crystal & symmetry & case & method & remark & result & measured \\
\hline
the gas-phase dissociation [(AlI3)2]⁻ (rearranged) → AlI3⁻ + AlI3 & - & - & ωB97M-V//ωB97X-D3(BJ) & not checked against measurements & D(0 K) 1.50 eV & - \\
regular Si-Si bond with added F near the interface of nitrided SiO2 on Si(001) & - & 1.2 Å from interface 1 on the Si side & HISS & one site in one model; the defect moves or rebonds away from this site; not checked against measurements & F binding energy at fixed charge state q = 0 (free-atom reference, positive = bound) 3.93 eV & - \\
monoclinic ZrO$_{2}$(-111), hydroxylated (4.5 bridging OH per nm²) & - & reaction O-H* + HfCl4 → O-HfCl3* + HCl at a full inhibitor layer of trimethoxy(propyl)silane (bound by Si(nPr)(OMe)3 + H* → SiC5H13O2* + CH4O; 2.3 per nm²), less one molecule per cell,, lateral cell area: 1.33 nm² & HSE06-D3(BJ)//r2SCAN+rVV10 & not checked against measurements & reaction energy from the separated reactants to the adsorbed products -2.71 eV; reaction energy from the separated reactants to the separated products -2.22 eV & - \\
clean TiN(100) surface & - & (1-ethyl-1,4-cyclohexadiene)(ethylbenzene)ruthenium adsorbed on a full inhibitor layer of ethanol (bound by EtOH → C2H5O* + ½ H2; 6.7 per nm²), lateral cell area: 1.78 nm² & rev-vdW-DF2//r2SCAN+rVV10 & not checked against measurements; its electronic state is in doubt & molecular adsorption energy, E(surface + molecule) − E(surface) − E(molecule) -0.53 eV & - \\
zinc-blende GeSi & - & interstitial Co & r2SCAN & a lower state may be missing & unpaired-spin count for q = +1 2; unpaired-spin count for q = 0 1; unpaired-spin count for q = -1 0.0; m$_{loc}$(Co), q = +1, PAW-sphere projection 1.73 μ_B; m$_{loc}$(Co), q = 0, PAW-sphere projection 1.08 μ_B & - \\
otherwise H-covered Si(001)-2×1 & - & reaction Si2H6(g) → SiH3* + SiH3* (dissociative adsorption) at the two atoms of one dimer (bare Si and bare Si), 2.36 nm² cell & transition-state theory on RPBE//r2SCAN+rVV10 & r2SCAN+rVV10 missed its lab check on barriers & log rate (base 10, s⁻¹ per free site) with the gas at 1 Torr as the initial state, at 400 °C -2.9; log rate (base 10, s⁻¹ per free site) with the gas at 1 Torr as the initial state, at 600 °C -1.7; log rate (base 10, s⁻¹ per free site) with the gas at 1 Torr as the initial state, at 800 °C -0.8; log rate (base 10, s⁻¹ per free site) with the gas at 1 Torr as the initial state, at 1000 °C -0.2 & - \\
CrB-type NiB & - & (001)-oriented single crystal, current direction [100], completely diffuse boundary scattering at the surfaces & r2SCAN + a Boltzmann size-effect model & not checked against measurements; its bulk resistivity comes from a calculation that missed its lab check & electrical resistivity at T = 295 K for a square cross-section interconnect line with 5 nm width 47.4 μΩ-cm; electrical resistivity at T = 295 K for a square cross-section interconnect line with 10 nm width 28.8 μΩ-cm; electrical resistivity at T = 295 K for a square cross-section interconnect line with 20 nm width 19.6 μΩ-cm & - \\
α-GaN & - & Sn–vacancy defect pair ($\mathrm{Sn_{Ga}}$–$\mathrm{V_{Ga}}$), M$_{tot}$ = 1 μ_B at q = -1, M$_{tot}$ = 0 μ_B at q = -2 & HSE06 & the carrier changes its orbital on the way; such barriers missed their lab check, and real ones can be far lower & E$_{b}$,n (classical, CC diagram, q = -1 before capture) 0.15 eV; non-radiative electron-capture barrier by Marcus theory, starting from charge state -1 0.20 eV; Marcus activation energy for hole capture by the defect in charge state -2 0.71 eV & - \\
diamond-cubic Ge & #227 & substitutional Be & r2SCAN with HSE06 band edges + a hydrogenic model with r2SCAN's band mass & an unsure finite-size correction; spin-orbit coupling matters here, and is left out; this method missed its lab check & acceptor ionization energy (-1/0) 0.01 eV; E$_{CBM}$ - E(-1/0) 0.75 eV; E(-2/-1) - E$_{VBM}$ 0.05 eV; E$_{CBM}$ - E(-2/-1) 0.71 eV & Ge (Fd-3m): defect level above the valence band 0.06 eV (for Be, acceptor), defect level above the valence band 25 meV (for Be, acceptor ionization energy), defect level above the valence band 0.06 eV (for Be, substitutional, double acceptor (2-/-)), defect level above the valence band 58 meV (for Be, double acceptor, second level) \\
tetragonal O4 Si1 Zr1 & #141 & interstitial Na & HSE06 & a lower state may be missing; the carriers may be the host's own; this method missed its lab check on levels & zero-phonon line energy E$_{ZPL}$ for capture of a hole by the defect with charge 0 5.73 eV; Franck-Condon shift d$_{FC}$ for capture of a hole by a center of charge 0 0.60 eV; average vibrational quantum for hole capture by a center of charge 0 95 meV; lower bound to the Huang-Rhys S factor for hole capture at a centre in charge state 0 6.3; classical barrier for nonradiative hole capture in charge state 0 10.91 eV; vertical emission energy for radiative hole capture by the 0 state 5.12 eV & - \\
SiI2 adsorbed on Si-terminated MnP-type RhSi(011) (axes b < a < c) & - & - & r2SCAN+rVV10//rev-vdW-DF2 & the same calculation in rev-vdW-DF2 missed its lab check; some starts fell apart, so it may be short-lived & adsorbate binding energy (negative = attractive) -3.38 eV; formation energy E$_{f}$ with respect to gaseous HI, SiH$_{4}$ and H$_{2}$ -3.20 eV & - \\
α-Al$_{2}$O$_{3}$ & - & Ru atom occupying an Al lattice site & HSE06 & - & distance between Ru and its nearest neighbor O in the +2 charge state 1.88 Å; distance of the Ru atom from the lattice site, charge +2 0.06 Å; distance between Ru and its nearest neighbor O in the +1 charge state 1.93 Å; distance of the Ru atom from the lattice site, charge +1 0.06 Å; distance between Ru and its nearest neighbor O in the 0 charge state 2.00 Å; distance of the Ru atom from the lattice site, charge 0 0.04 Å & - \\
a Si dangling bond (backed by two C and one N) near the interface of nitrided SiO2 on 4H-SiC(11-20) & - & 0.6 Å into the 4H-SiC from interface 1, total charge 0, reaction: Si-H + HF → Si-F + H2 & r2SCAN & one path at one site in one model; the products have a lower arrangement; not checked against measurements & backward barrier 1.83 eV; E$_{FS}$ − E$_{IS}$ -0.63 eV & - \\
amorphous SiO2 with 4.1 OH per nm², carrying the product of O-H* + Ru(dmpd)2 → O-Ru(dmpd)* + Hdmpd & - & reaction Ru(dmpd)* + H2 → RuH* + Hdmpd, surface cell area 1.45 nm², p = 10 Pa & transition-state theory on rev-vdW-DF2//r2SCAN+rVV10 & not checked against measurements; a spin crossing wasn't calculated; one patch of a glass that a learned potential made; the precursor's own reaction is doubtful; the product can fall back, so it assumes a further step that takes 1 s; the slab has a lower form & log₁₀ of the net reaction rate per surface site (s⁻¹) at 150 °C, side reactions ignored -9.1; log₁₀ of the net reaction rate per surface site (s⁻¹) at 250 °C, side reactions ignored -9.4; log₁₀ of the net reaction rate per surface site (s⁻¹) at 350 °C, side reactions ignored -9.6; log₁₀ of the net reaction rate per surface site (s⁻¹) at 450 °C, side reactions ignored -9.6 & - \\
the reaction MoO2Cl2* → MoOCl2* + O* on Mo(110) precovered with 5.3 Cl per nm² & - & 1.12 nm² cell & rev-vdW-DF2 & this method missed its lab check on clean surfaces' barriers; the layer rearranges into a higher form than its reference, and a lower one may exist; an adsorbed state may be short-lived; it may split as it lands & E$_{TS}$ − E$_{IS}$, with the adsorbed reactant as initial state 0.23 eV & - \\
polar Pca2₁ phase of HfO$_{2}$ with 12.5 cat.% Al and compensating vacancies on 3.12% of O sites, the Al filling adjacent cation planes perpendicular to b in turn & - & unstressed, Hf$_{28}$Al$_{4}$O$_{62}$ simulation cell, uniform polarization switching through a tetragonal intermediate structure & r2SCAN+rVV10 & this method missed its lab check; the tetragonal structure is distorted; real films switch at far lower fields & forward-switching intrinsic E$_{c}$, from the steepest gradient of the energy–polarization path 31.9 MV/cm; intrinsic coercive field from max. dE/dP along the path, backward switching 14.6 MV/cm & - \\
amorphous In-Ga-Zn oxide (In:Ga:Zn = 4:2:3) & - & O atom (bonded to 1 In and 2 Ga; 3.68 Å from the defect) at an O vacancy (charge +2; the missing O was bonded to 3 In; nearest metals In at 2.3 Å, In at 2.4 Å, In at 2.7 Å, Ga at 3.0 Å and Zn at 3.1 Å) & LAK on r2SCAN geometries & such values missed their lab check; a learned potential made the glass; includes a lasting rearrangement of the glass & ¹⁷O C_Q 3.55 MHz & - \\
underdense amorphous InGaZnO$_{4}$ of density 4.75 g/cm³ & - & Zn atom (bonded to 4 O at 1.90 to 2.10 Å), non-defective cell, melt-quench realization 2 & r2SCAN with semicore states & such values missed their lab check; a learned potential made the glass & zinc-67 quadrupolar coupling C_Q 34.6 MHz & - \\
dipolar dissociation (DD) channel e⁻ + PO$_{2}$F → F⁻ + [PO$_{2}$]⁺ + e⁻ (gas phase) & - & - & PBE0-D3(BJ)//ωB97X-D3(BJ) & not checked against measurements & 0 K thermochemical threshold energy 12.71 eV & - \\
Al on Hf's site in a stack of amorphous HfO$_{2}$ between TiN(001) electrodes with 5.2 more O per nm² & - & within the amorphous HfO$_{2}$ layer, d = 9.4 Å from the electrode's outermost plane, interface 2, 7 O neighbours, 8.6×10¹³ cm^-2 & HSE06 & one site in one model & defect charge state in electronic equilibrium with the electrode -1 e; Bader electrons gained by the electrode from the defect -0.34; shortest interatomic distance from the Al atom to a bonded neighbor, O 1.78 Å; aluminum Bader charge 2.57 e & - \\
amorphous 5:1:3 indium-gallium-zinc oxide & - & O atom (bonded to 4 In at 2.08 to 2.31 Å) (the higher in coupling of 2 such), non-defective cell, melt-quench realization 3 & HSE06 on r2SCAN geometries & such values missed their lab check; a learned potential made the glass & ¹⁷O C_Q 3.20 MHz & - \\
tetragonal Li1 Rh1 Sn4 & #140 & after r2SCAN structural relaxation & PBEsol & - & ballistic conductance per unit area across the (001) plane 0.338 ×10¹⁵ S/m²; ballistic conductance per unit area across the (100) plane 0.184 ×10¹⁵ S/m²; ballistic conductance per unit area across the (110) plane 0.182 ×10¹⁵ S/m²; ballistic conductance per unit area across the (101) plane 0.254 ×10¹⁵ S/m²; ballistic conductance per unit area across the (111) plane 0.232 ×10¹⁵ S/m² & - \\
an extra Mg atom in amorphous Al3O3N & - & Fermi level at mid-gap & DD-PBE0 on r2SCAN geometries & not checked against measurements; a learned potential made the glass & charge state with the lowest formation energy 2 e & - \\
Ni2ZnGe & Fm-3m & r2SCAN structure & r2SCAN+SOC + Boltzmann transport with a constant mean free path & the same calculation in r2SCAN missed its lab check & apparent carrier density 1/(e·abs(⟨R$_{H}$⟩)) at 295 K 12.4 ×10²² cm⁻³; Hall mobility at 295 K normalized to a 1 nm mean free path 0.699 cm² V⁻¹ s⁻¹ & - \\